Calculated properties

We ran LC-ωPBE-D3(BJ)/SMD//B3LYP-D4 on Zn-O bond cleavage in Zn(OH)(H₂O)₂-OZn(OH)(H₂O)₂ (a cluster model for In, Ga, Zn or Sn oxides such as IGZO or ITO) by aqueous HF (explicit solvation by 3 further H2O, 1 mol dm⁻³ etchant, mechanism in which the metal first coordinates the new ligand) (remark: this method missed its lab check; includes the metal's uptake of water; the metal may hold too few waters; forms with a further bridge, which can be much lower, were left out) and found that its relative Gibbs energy of the pre-reactive complex (25 °C, separated reactants as zero) is -24.4 kJ/mol and its Gibbs free energy change at 25 °C from the separated reactants to transition state 1 (Zn-F bond-forming step) is -15.8 kJ/mol.
We ran PBEsol on HSE06 geometries on a substitutional gold impurity at the zirconium site in monoclinic ZrO₂ (P2₁/c, monoclinic) (charge +2, spin 1/2, about C1 symmetry, nucleus: Zr with 7 O at 2.03 to 2.28 Å, 2.17 Å from the atom with the most spin) and found that its ⁹¹Zr nuclear quadrupole coupling constant (NQCC) is -23.2 MHz and its site spin magnetisation (Voronoi-cell integration) is -0.010 electrons.
When a C atom (in C9H9O3Ru; bonded to O and Ru, and to Pt of the surface; C-O 1.17 Å, C-Ru 2.00 Å, C-surface Pt 2.04 Å) of the adsorbed product of the step Ru(dmbd)(CO)3 → C9H9O3Ru* + H* (Ru(dmbd)(CO)3 dissociates at a C-H bond of one of the diene's methyls; dmbd = 2,3-dimethylbutadiene) on Pt(111)-(2×2)-O (θ = 1/4, fcc sites) (θ = 0.94 nm⁻²) is calculated with RPBE ΔSCF on r2SCAN+rVV10 geometries (remark: not checked against measurements; the program warned about the relaxation's electronic state; the product may have lower forms), the chemical shift ΔEb of the C 1s photoelectron line, aligned to vacuum by adding the pre-adsorption work function and referred to C attached to O and Ru in gas-phase Ru(dmbd)(CO)₃ is -1.11 eV.
We ran rev-vdW-DF2 on the reaction CH3C(CH3)NCCH3* → CH3C(CH2)NCCH3* + H* on Al/Cu-terminated θ-CuAl2(101) (remark: not checked against measurements) and found that its surface reaction energy ΔE, each adsorbate in its own cell is 0.06 eV.
When W on Zn's site in MgZnSe2 (P-4m2) (an ordered alloy) is calculated with DD-RSH-CAM (remark: spin-orbit coupling matters here, and is left out; less sure for a partly filled d or f shell), the E(+/2+) - E_VBM is 1.60 eV, the E_CBM - E(+/2+) is 2.15 eV, the E(0/+) - E_VBM is 2.43 eV, the donor ionization energy (0/+) is 1.32 eV, the acceptor ionization energy (-/0) is 3.25 eV and the E_CBM - E(-/0) is 0.50 eV.
When an O atom (bonded to 4 Hf at 2.06 to 2.44 Å; 4.2 Å from the defect's centre; 4.1 Å into the amorphous HfO2 from the other interface) at an O vacancy (charge +2; 6.2 Å into the amorphous HfO2 from the interface) in a stack of HfO₂ (amorphous) on WS₂ (monolayer) is calculated with HSE06 ΔSCF on HSE06+D3(BJ) geometries (remark: atoms' shifts narrowly missed their lab check; one small model of the interface; includes a wider rearrangement of the stack), the O 1s binding energy shift relative to the average inside the defect-free amorphous HfO₂ is 0.67 eV.
When interstitial Rh in monoclinic HfO2 (P21/c) (charge 0, spin 1/2, about C1 symmetry) is calculated with r2SCAN on HSE06 geometries (remark: this charge is never the stable one), the total hafnium spin population is -0.02 electrons, the total oxygen spin population is 0.25 electrons and the total rhodium spin population is 0.77 electrons.
When Co (P63/mmc) (under a constant hydrostatic tension of 2 GPa, in tension along [0001], other stresses relaxed, stress and strain counted from the hydrostatic state) is calculated with DFT (r2SCAN) (remark: past the first instability in PBEsol), the true tensile stress at 12.5% strain is 26.5 GPa, the true tensile stress at 15% strain is 28.8 GPa, the true tensile stress at 17.5% strain is 30.4 GPa, the true tensile stress at 20% strain is 32.1 GPa, the true tensile stress at 22.5% strain is 33.7 GPa and the true tensile stress at 25% strain is 34.9 GPa.
We ran HISS on a silicon–antimony defect pair (Siᵢ–Sb_Si) in Si (net magnetization 0 μB (q = +3), 1 μB (q = +2), metastable geometry for q = +2) (remark: the pair isn't bound at some charges; such values missed their lab check) and found that its energy released on relaxing charge state +3 from the equilibrium geometry of charge state +2 to its own is 0.38 eV, its Huang–Rhys factor for lattice relaxation after the charge-state change +2 → +3, evaluated in charge state +3 is 19, its effective harmonic phonon energy of the q = +3 potential energy curve in the +3/+2 configuration coordinate diagram is 20 meV, its energy released on relaxing charge state +2 from the equilibrium geometry of charge state +3 to its own is 0.25 eV, its Huang–Rhys factor for lattice relaxation after the charge-state change +3 → +2, evaluated in charge state +2 is 12 and its effective harmonic phonon energy of the q = +2 potential energy curve in the +3/+2 configuration coordinate diagram is 21 meV.
When the reaction Hf-O + CH3OH → Hf-OCH3 + H-O of one molecule with one Hf-O bond in amorphous HfSiO4 (at one 2 Å bond picked for a low transition state, with the attacked Hf bonded to 6 O, and the leaving O to 1 Si and 1 Hf at an angle of 164° to the bond) is calculated with r2SCAN on r2SCAN+rVV10 geometries (remark: not checked against measurements; a learned potential made the glass; other bonds change too; the search is unsure in glasses with a metal), the energy of the pre-reaction complex relative to the gas-phase molecule and the bare glass is -0.58 eV.
When a surface C atom (bonded to C and 3 Si; 0.1 Å above the adsorbate-free surface's top heavy atom) beside adsorbed atomic O on clean 4H-SiC (112̄0) (θ = 0.93 nm⁻²) is calculated with r2SCAN+rVV10 (remark: a bond of the surface opens), the r(C-C) is 1.58 Å, the minimum bond distance r_min(C–Si) is 1.90 Å and the distance from C to its farthest bonded Si neighbor is 1.94 Å.
We ran hybrid DFT (HSE06) on interstitial H near the interface of SiO2 on relaxed Si0.5Ge0.5(001) (Si₀.₅Ge₀.₅ side of interface 1, 0.3 Å in, coordinated by 2 Si when charged +1 and by 1 Si when charged -1) (remark: one site in one model; a metastable level; this method missed its lab check; includes rebonding) and found that its configuration coordinate displacement ΔQ for the 0/-1 transition is 8.1 amu^½ Å.
We ran r2SCAN with half a core hole on an O atom (neighbours Zn at 1.96 Å (which has 4 O), Zn at 1.97 Å (4 O), Zn at 2.08 Å (4 O), Zn at 2.18 Å (3 O); 2.72 Å from the defect) at an O vacancy (charge 0; the missing O was bonded to 4 Zn; nearest metals Zn at 1.4 Å, Zn at 1.7 Å, Zn at 2.1 Å, Zn at 2.5 Å and Zn at 3.6 Å) in a-InZnO (In:Zn = 1:5) (remark: such values missed their lab check; a learned potential made the glass) and found that its oxygen K-edge absorption threshold shift ΔE relative to the same atom in the absence of the defect is 0.01 eV and its O K-edge XAS spectral centroid relative to that of the same atom in the absence of the defect is -0.33 eV.
When I(ads) as an atomic adsorbate on Al-terminated NiAl(100) is calculated with rev-vdW-DF2 (remark: this method missed its lab check on binding energies), the ΔG of adsorption at 200 °C and a pressure of 10 Pa, harmonic adsorbate model is -2.36 eV, the ΔG of adsorption at 300 °C and a pressure of 10 Pa, harmonic adsorbate model is -2.16 eV and the ΔG of adsorption at 400 °C and a pressure of 10 Pa, harmonic adsorbate model is -1.96 eV.
When a Zn atom (bonded to 4 O; 3.88 Å from the defect) at an O vacancy (charge 0; the missing O was bonded to 2 In and 1 Ga; nearest metals In at 1.6 Å, Ga at 1.7 Å, In at 2.2 Å, In at 3.1 Å and Zn at 3.5 Å) in amorphous oxide with a metal composition of In:Ga:Zn = 3:1:1 is calculated with DFT (r2SCAN) (remark: such values missed their lab check; a learned potential made the glass), the QCC C_Q for Zn-67 is 22.0 MHz and the asymmetry ηQ of the quadrupole coupling tensor is 0.63.
When a wurtzite Al₀.₆₇Sc₀.₃₃N(0001) film sandwiched between Ti-terminated TiN(111) electrodes under short-circuit conditions (8 cation planes thick, ordered alloy with zigzag chains of the rarer cation, rock-salt TiN strained to fit the film, abrupt single-domain model, polarized from bottom to top, with one N moved from the film's outermost layer into the electrode at the top interface, one per 55 Å², neutral cell, planes counted from the interface that the polarization points away from) is calculated with r2SCAN+rVV10 (remark: not checked against measurements; the electrode is strained by up to 5.6%), the local cation–anion polar displacement normal to the interface at cation plane 7 is 0.51 Å and the local cation–anion polar displacement normal to the interface at cation plane 8 is 0.62 Å.
When the reaction As-As + HF → As-F + H-As of one molecule with one As-As bond in amorphous As₂Se₃ network (at one 2.51 Å bond picked as typical, with the attacked As bonded to 2 Se and 1 As, and the leaving As to 2 Se and 1 As at angles of 94° and 101° to the bond, at the transition state) is calculated with r2SCAN+rVV10 (remark: a learned potential made the glass; the highest of 3 saddles; a higher saddle may lie on the way), the imaginary-mode wavenumber with the rest of the host held rigid is 112 cm^-1, the distance of the leaving As from the As under attack is 2.59 Å, the As···F separation of the attacked centre and the guest molecule's F is 2.28 Å, the distance between the F of the molecule and the transferred H is 2.43 Å and the internuclear distance r from the migrating H to the leaving-group As is 1.51 Å.
When HF₂⁻ attack on Si(OSiH₃)(SiH₃)₂–H (molecular model of native silicon oxide) in water with rupture of the Si–H bond (associative pathway, 3 additional explicit waters, etchant concentration 1 mol/L) is calculated with ωB97M-V/SMD//B3LYP-D4 (remark: this method missed its lab check; no saddle was found, so a constrained structure stands in for it), the Gibbs free energy change at 25 °C from the separated reactants to transition state 1 (Si-F bond-forming step) is 29.8 kJ/mol.
When the reaction AlH(CH3)2* → Al(CH3)2* + H* on Al/Ir-terminated IrAl(110) precovered with 7.8 CH3 per nm² (1.02 nm² cell) is calculated with r2SCAN+rVV10//rev-vdW-DF2 (remark: the same calculation in rev-vdW-DF2 missed its lab check on clean surfaces' barriers; the surface itself rearranges; the layer rearranges into a higher form than its reference, and a lower one may exist; the clean surface was searched harder than the layer; it binds differently on the clean surface; the clean surface's value is doubtful), the transition-state destabilisation relative to the clean surface, both energies referenced to the gas (positive = less stable) is 2.68 eV.
We ran DFT (r2SCAN) on an O atom (bonded to 2 In and 2 Zn; 3.69 Å from the defect) at interstitial H (charge +1; as a hydroxyl; nearest metals Zn at 2.4 Å, Ga at 2.4 Å, Zn at 2.6 Å, In at 2.7 Å and Ga at 3.3 Å) in amorphous oxide with a metal composition of In:Ga:Zn = 1:1:4 (remark: not checked against measurements; a learned potential made the glass; includes a lasting rearrangement of the glass; without the cell's charged background, about 0.2 eV higher per unit of positive charge; with the core hole its sign may differ) and found that its initial-state O 1s core-level binding energy shift relative to the O average in the defect-free film is 0.55 eV and its initial-state chemical shift of the O 1s XPS binding energy from the same atom's defect-free value is 0.11 eV.
When a vacant O lattice site in rutile GeO₂ (neutral point defects, number density 1·10²⁰ cm⁻³) is calculated with PBEsol (partly with r2SCAN force constants) + T-matrix and Boltzmann transport (remark: the same calculation in r2SCAN missed its lab check; a lower structure may have been missed; this charge state may not be the stable one), the lattice thermal conductivity perpendicular to the c axis at room temperature is 25.1 W/m-K and the c-axis lattice thermal conductivity κL at room temperature is 41.6 W/m-K.
When an oxygen–hafnium defect pair (Oᵢ–Hf_Al) in α-Al₂O₃ (charge +2, spin 1/2, about C1 symmetry, nucleus: Hf with 7 O at 1.98 to 2.45 Å, part of the defect, 2.45 Å from the atom with the most spin) is calculated with r2SCAN on HSE06 geometries, the site spin magnetisation (Voronoi-cell integration) is -0.003 electrons.
When Sn on C's site at the Lomer edge dislocation in C (Fd-3m) (Burgers vector 1/2⟨110⟩, line along ⟨110⟩, glide plane (001), core structure: 5/7 ring, one defect per 10.1 Å of line) is calculated with DFT (r2SCAN) (remark: this method missed its lab check in Si; the crystal between the cell's cores is strongly sheared), the defect–dislocation interaction energy, attraction counted as positive, Fermi energy 0.05 eV above the valence band edge is 8.83 eV and the defect–dislocation interaction energy, attraction counted as positive, Fermi energy 3.5 eV above the valence band edge is 8.83 eV.
When heavily Zr-doped α-Ga₂O₃ (R-3c), [Zr] = 6.5×10²⁰ cm⁻³ (1.56% of Ga sites) (periodically doped with neutral impurities, r2SCAN cell parameters from before doping, excluding SOC) is calculated with LAK on r2SCAN geometries (remark: not checked against measurements), the calculated band gap of the pristine host is 3.834 eV.